Calculated properties

α-CsCl, selenium atom occupying a chlorine lattice site, 1 out of 16; GGA-PBE; length of lattice vector a: 4.225 Å; avg. dopant–NN distance (8 neighbors): 3.719 Å; change in average atomic volume: 1.235 %